| Compound | Symmetry | System | Functional | Remark | Result |
|---|---|---|---|---|---|
| W(110) slab, initially bare, with I surface coverage of 10.6 atoms per square nanometre | - | 0.85 nm^2 surface supercell | r2SCAN+rVV10 | a rebuilt layer, which a real surface needn't reach; this method missed its lab check on level shifts | surface work function 5.42 eV; Φ(modified) − Φ(unmodified) 0.48 eV |
| SnO<sub>2</sub> glass | - | reaction Sn-O + NH3 → Sn-NH2 + H-O of one molecule with one Sn-O bond, transition state, at a typical 2.12 Å Sn–O bond, attacked Sn bonded to 6 O, leaving O to 4 Sn at 95°, 100° and 117° to the bond | r2SCAN+rVV10 | a learned potential made the glass; other bonds change too | net atomic charge on the attacked Sn (Bader) 2.54 e; partial charge (Bader) on the leaving O -1.28 e; Bader effective charge of the N atom originating from the molecule -1.39 e; net atomic charge of the transferred H from Bader analysis 0.58 e |
| elementary step MoOBr* + * → MoBr* + O* on Mo<sub>5</sub>Si<sub>3</sub>(110) with Si termination | - | - | harmonic transition-state theory on rev-vdW-DF2 | this method missed its lab check on barriers; the saddle has no imaginary mode on a rigid slab | decadic logarithm of the forward rate coefficient in s⁻¹ at 200 °C 8.9; decadic logarithm of the forward rate coefficient in s⁻¹ at 300 °C 9.7; decadic logarithm of the forward rate coefficient in s⁻¹ at 400 °C 10.2; log10 of the backward rate constant in site⁻¹ s⁻¹ at 300 °C and unit coverages 9.0 |
| α-cristobalite SiO2(101) with 4.9 single silanols per nm² | - | C atom (in a molecule with no bond to the surface; bonded to 2 H, N and C; one of 4 alike) of intact adsorbed Zr(NEtMe)4, coverage 0.61 per nm² | r2SCAN ΔSCF on r2SCAN+rVV10 geometries | not checked against measurements; at best metastable, as a reacted form is lower | core-level C 1s binding-energy shift relative to C bonded to 2 H, N and C in gaseous Zr(NEtMe)4 0.17 eV; initial-state part of the C 1s shift (relative to C bonded to 2 H, N and C in gaseous Zr(NEtMe)4) 0.68 eV; final-state (screening) part of the C 1s shift (relative to C bonded to 2 H, N and C in gaseous Zr(NEtMe)4) -0.51 eV |
| cubic CoTi | Pm-3m, no. 221 | migration of the C interstitial, highest TS for 3D diffusion, C coordination: 3 Co + 4 Ti, off-lattice host Co | r²SCAN | run without spin, though r2SCAN and PBEsol would make the crystal ferromagnetic | vibrational quantum of C for the lower of two modes orthogonal to the reaction coordinate (rigid host) 62 meV; ħω of C (stiffer of two modes perpendicular to the path, fixed host) 83 meV |
| Nb | Im-3m | in shear on (112) along [11-1], other stresses relaxed | r²SCAN | the structure may change to another form before the highest stress; past the first instability in r2SCAN | τ<sub>true</sub>(γ = 31.5%) 12.5 GPa; τ<sub>true</sub>(γ = 35%) 13.4 GPa; τ<sub>true</sub>(γ = 38.5%) 13.9 GPa; τ<sub>true</sub>(γ = 42%) 14.0 GPa; τ<sub>true</sub>(γ = 43.8%) 13.8 GPa; τ<sub>true</sub>(γ = 45.5%) 12.3 GPa |
| diffusion of Ta atoms along the Σ5 (210) symmetric tilt grain boundary ([001] tilt axis) in bcc Mo | - | - | RPBE | the same calculation in r2SCAN missed its lab check | energy penalty for substitutional occupancy by Ta relative to its most stable state there 0.00 eV; energy of interstitial or interstitialcy Ta above the most favourable Ta configuration there 1.92 eV |
| amorphous phase of In-Ga-Zn-O with 1:4:1 cation stoichiometry | - | O atom (bonded to 3 Ga and 1 Zn at 1.82 to 2.14 Å), undefected host, quenched structure no. 5 | HSE06 on r2SCAN geometries | such values missed their lab check; a learned potential made the glass | NQCC C_Q for ¹⁷O -3.26 MHz |
| vacant O site near the interface of SiO<sub>2</sub> on 4H-SiC (0001) and (000-1) | - | 2.6 Å into the amorphous SiO2 from interface 2, the C face, (000-1), of 4H-SiC against SiO2, total charge 0, reaction: Si-Si + H2O → Si-OH + H-Si | HISS | one path at one site in one model; an end point may not be fully relaxed; the top is that of the reactants' approach, before the bond breaks; the bond breaks after this top; not checked against measurements | E<sub>TS</sub> − E(site⁰) − E(H<sub>2</sub>O, gas) 0.77 eV |
| H abstraction from (CH<sub>3</sub>)<sub>3</sub>CNH<sub>2</sub>* forming CH<sub>3</sub>C(CH<sub>2</sub>)(CH<sub>3</sub>)NH<sub>2</sub>* and H* on Rh(111) functionalized with 1.9 acac per nm² | - | 1.57 nm² cell, acac: acetylacetonate | optB88-vdW//rev-vdW-DF2 | the same calculation in rev-vdW-DF2 missed its lab check on clean surfaces' barriers; any barrier to entering the layer is left out | saddle-point energy with respect to the gaseous reactant -0.71 eV |
| wet-etch step in which H<sub>2</sub>SO<sub>4</sub> in water breaks the Zr-O bond of the ZrO<sub>2</sub> cluster model Zr(OH)<sub>3</sub>-OZr(OH)<sub>3</sub> | - | 3 more waters included explicitly, 1 mol dm⁻³ etchant with its components already associated, metal first takes up the new ligand | ωB97M-V/C-PCM//B3LYP-D4 | this method missed its lab check; in ωB97M-V/SMD it lies below a neighboring minimum, so is no barrier from that side; includes the metal's uptake of water; the metal may hold too few waters; forms with a further bridge, which can be much lower, were left out | Gibbs free energy of TS3 (H transfer) relative to the separated reactants at 25 °C -171.6 kJ/mol |
| cubic yttrium sesquioxide | Ia-3, no. 206 | F<sub>O</sub>-Ge<sub>Y</sub> associate, lowest formation energy configuration for each q | DD-r2SCAN | not checked against measurements | lowest eigenvalue of the elastic dipole tensor in charge state 0 (positive for lattice expansion) 3.0 eV; second-largest principal component of the elastic dipole tensor for charge state 0 (positive if the defect expands the lattice) 3.8 eV; elastic dipole tensor, max. principal value (q = 0, > 0 for expansion) 7.5 eV |
| step Ir(acac)3* → Ir(acac)2* + acac* on the (111) face of iridium precovered by 3.7 CH<sub>3</sub> adsorbates per nm² | - | 1.61 nm² cell, acac: acetylacetonate | harmonic transition-state theory on optB88-vdW//rev-vdW-DF2 | the same calculation in rev-vdW-DF2 missed its lab check on clean surfaces' barriers; any barrier to entering the layer is left out; DFT didn't follow the whole path; may be too fast, as any rise to the separated fragments isn't counted | base-10 logarithm of the reaction probability per incident gas molecule at 300 °C, if not blocked by the layer -8.9 |
| bare Ag(111) | - | C atom (in C2H6Al; bonded to 3 H and Al; one of 2 alike) of the adsorbed product of the step AlMe3 → AlMe2* + Me*, coverage 0.87 per nm² | RPBE ΔSCF on r2SCAN+rVV10 geometries | its lab check passed, but had no case like this; the product may have lower forms | BE(C 1s) relative to the Fermi edge with single-line experimental calibration 283.31 eV |
| the first transition state in the aqueous oxidation of the Si-Si bond of SiF3-SiF3 (a cluster model of silicon) by H2O2 | - | 3 further explicit waters, etchant at 1 mol/L, multistep oxidation; at this point: Si-O forms | B3LYP-D4/C-PCM | - | r(Si–Si_leaving) 2.301 Å; imaginary frequency magnitude 116 cm^-1 |
| monoclinic zirconium(IV) oxide | - | Hf<sub>Zr</sub>-O<sub>i</sub> associate, charge +2, atom: Zr with 8 O at 2.05 to 2.29 Å, 2.3 Å from the defect | r²SCAN | - | ground-state Bader charge of Zr 2.63 e; Δq<sub>Bader</sub>(Zr) relative to the pristine bulk -0.03 e |